Computed values

O at a subsurface interstitial site of the Al/Co-terminated CoAl(110) surface, the most weakly bound atom of an adsorbed layer of 10.3 O atoms/nm² (7 per cell), with the others left on the surface, most stable site up to 2.15 Å deep | BEEF-vdW on rescaled rev-vdW-DF2 geometries (remark: the same calculation in rev-vdW-DF2 missed its lab check on pure metals; metastable, as a structure with another adatom moved lies lower; reference state: magnetic, but relaxed without spin) | ΔE relative to on-surface O: 1.41 eV
Hf0.5Zr0.5O2 (polar orthorhombic Pca2₁) doped with Al on 6.25% of the cation sublattice and charge-balanced by vacancies on 1.56% of O sites, clamped to the polar phase's (001) plane at -3% biaxial strain, in its own lowest orientation, one quasi-random Hf15Zr15Al2O63 cell | HSE06 on r2SCAN+rVV10 geometries (remark: not checked against measurements) | highest occupied energy level vs. that of the ferroelectric Pca2_1 film, aligned on the anions: -0.18 eV | conduction-band-minimum shift from the polar Pca21 film's value, anion-aligned: -0.32 eV
Al2Ca (Fd-3m), native Ca interstitial (Ca_i), in an open site, not as a dumbbell, lowest such form found | PBEsol + dilute-defect thermodynamics with r2SCAN vibrations (remark: not checked against measurements) | log₁₀ of the thermal-equilibrium defect concentration per lattice site at 400 °C at exact stoichiometry: -29.5 | log10 c_eq (per lattice site) at 400 °C, Al-rich by 0.2 at.%: -33.8 | log10 c_eq (per lattice site) at 400 °C, Ca-rich by 0.2 at.%: -24.8
amorphous gallium-zinc oxide (1:1 Ga:Zn), H atom (neighbours Zn at 2.08 Å (which has 3 O); nearest O at 2.37 and 2.62 Å; H at 0.764 Å) at an O vacancy holding two H (charge +1; as H2; the missing O was bonded to 2 Ga and 2 Zn; nearest metals Ga at 1.9 Å, Zn at 2.4 Å, Zn at 3.0 Å, Zn at 3.0 Å and Ga at 3.1 Å) | DFT-r2SCAN (remark: a learned potential made the glass; this form is never the stable one in HSE06) | s-projected atomic spin population (PAW sphere): 0.013 electrons
diamond (carbon), substitutional Se atom (SeC), in its lowest form at each charge | DFT-HSE06 | (1+/0) thermodynamic transition level above the valence band edge: 3.88 eV | dε(+1/0)/dP, referenced to the VBM: 6 meV/GPa | d[E_C − ε(+1/0)]/dP: 0 meV/GPa
In-Ga-Zn oxide (amorphous, 3:1:2 metal atomic ratio), Zn atom (bonded to 4 O; 3.62 Å from the defect) at interstitial H (charge +1; as a hydroxyl; nearest metals Zn at 2.4 Å, In at 2.5 Å, In at 2.7 Å, Ga at 3.0 Å and In at 3.0 Å) | LAK on r2SCAN geometries (remark: such values missed their lab check; a learned potential made the glass) | ⁶⁷Zn quadrupole coupling constant (C_Q): 22.1 MHz
a-InGaZnO4, Ga atom (neighbours O at 1.82, 1.86 and 1.90 Å; H at 1.60 Å; nearest metal In at 3.17 Å; 1.6 Å from the defect) at an O vacancy holding one H (charge 0; as H on metal; the missing O was bonded to 1 In, 1 Ga and 1 Zn; nearest metals Ga at 1.8 Å, In at 2.0 Å, Zn at 2.5 Å, Zn at 2.8 Å and Ga at 3.6 Å) | DFT-r2SCAN (remark: a learned potential made the glass; it may ionize in a larger cell; this form is never the stable one in HSE06) | s-projected atomic spin population (PAW sphere): -0.004 electrons | p component of the local spin magnetization in the PAW sphere: 0.002 electrons | local d spin magnetization in the PAW sphere: 0.010 electrons
gaseous titanium tetrafluoride (TiF4), Ti atom (bonded to 4 F), isolated molecule | HSE06 ΔSCF on r2SCAN+rVV10 geometries (remark: less sure for a transition metal in a compound) | Ti 2p3/2 core-level shift with respect to Ti bound to 4 Cl atoms in gaseous TiCl4: 2.68 eV
surface reaction CH2CHCCH2(ads) + O(ads) → CH2CCHCH(ads) + OH(ads) on Ir(111) | r2SCAN+rVV10//rev-vdW-DF2 (remark: not checked against measurements) | energy change of the surface reaction, each species adsorbed on its own: 0.21 eV
adsorbate-free Mo (110) facet, O atom (in C4H10AlO; bonded to C and Al, and to 2 Mo of the surface) of reacted AlMe2(OiPr) (split into C4H10AlO (on Mo) and CH3 (on Mo)), coverage 0.89 per nm² | RPBE ΔSCF on r2SCAN+rVV10 geometries (remark: its lab check passed, but had no case like this; other products may be lower) | binding energy of the O 1s photoemission line (zero at the Fermi level, calibrated using one measured line): 532.06 eV
amorphous Al2O3 with 7.2 OH per nm², reaction [C6H6N]* + Mo(C6H6)2 → [C6H6N]Mo(C6H6)* + C6H6 at a full inhibitor layer of aniline (bound by aniline + OH* → C6H6N* + H2O; 4.5 per nm²), less one molecule per cell,, 1.11 nm² cell | rev-vdW-DF2//r2SCAN+rVV10 (remark: not checked against measurements; a structure isn't fully relaxed; one patch of a glass that a learned potential made; the slab has a lower form) | ΔE_rxn (separated reactants → separated products): 1.20 eV
indium monoarsenide, Si on the As site (SiAs), charge -1, no free-carrier scattering, 1e20 defects/cm³ | r2SCAN + T-matrix and Boltzmann transport (remark: this method missed its lab check on dopants that give free carriers; the host's gap nearly or wholly closes in this functional) | average phonon-defect scattering rate at 0.5 THz due to the mass difference only: 0.010 ns⁻¹ | average phonon-defect scattering rate at 1 THz due to the mass difference only: 0.22 ns⁻¹ | average phonon-defect scattering rate at 1.5 THz due to the mass difference only: 2.7 ns⁻¹ | average phonon-defect scattering rate at 2 THz due to the mass difference only: 4.4 ns⁻¹
layered hexagonal (held flat) Al0.75Sc0.25N with La on 8.33% of the cation sites, clamped to the wurtzite phase's (0001) plane at +1% biaxial strain, one quasi-random Al32Sc12La4N48 cell | DFT-r2SCAN (remark: not checked against measurements) | a lattice parameter: 3.329 angstrom | c lattice parameter: 4.659 angstrom
H–Si(110) (one Si–H bond per surface Si), band of the symmetric Hf-Cl stretch of Cl bonded to Hf (one mode per cell) at the reacting site after the step Si-H* + HfCl4 → Si-HfCl3* + HCl, 1.3 nm² cell | r2SCAN+rVV10 (remark: the product may have lower forms) | d_avg of the bonds involved in the stretching mode: 2.303 angstrom | Cartesian IFC between the bonded atoms in the bond direction: 16.1 eV/Å²
gaseous FeOCl2, name: dichlorooxoiron | CCSD(T)//ωB97X-D3(BJ) (remark: not checked against measurements) | vertical ionization energy: 10.86 eV | adiabatic ionisation energy to the rearranged cation: 10.34 eV | adiabatic electron affinity: 4.11 eV | E(neutral) − E(anion) at the anion's equilibrium geometry: 4.62 eV
a-HfO2 on a-InGaZn4O7, O atom (bonded to 2 Zn at 1.95 to 2.10 Å, 1 In at 2.12 Å and 1 Hf at 2.29 Å; 0.9 Å into the amorphous InGaZn4O7 from the interface) in a stack | PBEsol ΔSCF on HSE06 geometries (remark: atoms' shifts narrowly missed their lab check; one small model of the interface) | core-level shift (CLS) of O 1s from its mean binding energy at interior sites of the amorphous InGaZn4O7: 0.12 eV | O 1s XPS shift (initial-state part, referenced to the average peak position inside the amorphous InGaZn4O7 film): 0.06 eV | screening contribution to the O 1s binding energy shift relative to the average in the amorphous InGaZn4O7 interior: 0.06 eV
bare CoSi2(111), ending in a Si-Co-Si trilayer, B atom (in B2H5; bonded to 3 H and B, and to Si and Co of the surface) of reacted B2H6 (split into B2H5 (on Co and Si) and H (on Co)), coverage 0.91 per nm² | r2SCAN+rVV10 (remark: other products may be lower) | d_B-H: 1.32 angstrom | bond distance R(B–B): 1.74 angstrom | B(adsorbate)-Si(surface) bond distance: 1.98 angstrom | B(adsorbate)-Co(surface) bond distance: 2.08 angstrom | height h above the top non-H atom of the adsorbate-free slab: 1.5 angstrom
electron-induced loss of a singly charged hydrogen cation from gas-phase C2H5I leaving neutral CH3CHI and 2 free electrons, parent molecule: iodoethane | B2GP-PLYP-D3(BJ)//ωB97X-D3(BJ) (remark: this method's mean absolute error is over its lab check's limit) | thermodynamic threshold energy at 0 K: 17.67 eV
a-Ga2O3, Ga atom (bonded to 4 O; 3.59 Å from the defect) at an O vacancy holding one H (charge -1; as H on metal; the missing O was bonded to 3 Ga; nearest metals Ga at 1.1 Å, Ga at 1.6 Å, Ga at 2.5 Å, Ga at 3.1 Å and Ga at 3.4 Å) | LAK on r2SCAN geometries (remark: such values missed their lab check; a learned potential made the glass; metals trap two of the electrons, and in HSE06 such forms are almost never as stable as charge +1) | NQCC C_Q for Ga-71: 16.4 MHz
wet-etch step in which H2SO4 in water breaks the Sn-O bond of the SnO2 cluster model Sn(OH)3-OSn(OH)3, 3 further explicit waters, etchant at 1 mol/L, its parts already together, a path on which the metal first binds the new group | ωB97M-V/SMD//B3LYP-D4 (remark: this method missed its lab check; includes the metal's uptake of water; the metal may hold too few waters; forms with a further bridge, which can be much lower, were left out) | ΔE_elec of the reactant complex vs. separated reactants: -186.4 kJ mol⁻¹ | ΔE_elec of TS1 (Sn-O formation) vs. separated reactants: -172.3 kJ mol⁻¹ | electronic energy ΔE of intermediate 1 (bond unbroken, new ligand other than H₂O on the metal centre) with respect to the free reactants: -231.3 kJ mol⁻¹ | electronic energy of the hydrogen-transfer transition state (TS2) referenced to the infinitely separated reactants: -171.3 kJ mol⁻¹ | E_el(INT2) − E_el(separated reactants) with the bond intact and a new non-H2O ligand on the metal: -175.0 kJ mol⁻¹ | ΔE_el of the Sn–O bond-breaking transition state TS3 vs. separated reactants: -169.1 kJ mol⁻¹
zincblende Si0.5Ge0.5, Sn–vacancy complex (SnGe–VSi), an ordered alloy, charge -2, atom: Sn with 3 Si at 2.74 Å and 3 Ge at 2.92 to 2.93 Å, part of the defect | r2SCAN ΔSCF (remark: such values missed their lab check, which had only other elements; the reference defect: metastable, as the same atoms form a lower defect; one k-point can split like atoms by about 0.3 eV) | ΔE_B(Sn 3d) relative to Sn_Ge (q = 0): -0.41 eV | Sn 3d BE shift due to initial-state effects, relative to the Sn-on-Ge defect at q = 0: -0.31 eV | final-state relaxation contribution to the Sn 3d BE shift (reference: Sn on the Ge sublattice at charge 0): -0.10 eV
the gas-phase dissociative electron attachment e⁻ + SiMe3(NEt2) → SiMe2(NEt2)⁻ + CH3 | CCSD(T)//ωB97X-D3(BJ) (remark: not checked against measurements) | thermodynamic threshold energy at 0 K: 2.93 eV
free pair of neutral sulfur and zirconium atoms, lowest electronic state found, head-on collision, by centre-of-mass energy | scalar-relativistic MP2 (remark: not checked against measurements) | minimum approach distance at an energy of 3000 eV: 0.3606 angstrom
initially bare TiN(100), after replacing 2.8 N per nm² by 3 F each, reaction N(surface) + 3 HF(g) → 3 F(surface) + NH3(g), 0.71 nm² cell | r2SCAN+rVV10 (remark: not checked against measurements; a rebuilt layer, which a real surface needn't reach) | integral reaction energy at this coverage, averaged from zero coverage: -3.48 eV | mean energy change of the reaction on going from 1.4 nm⁻² to this coverage: -3.38 eV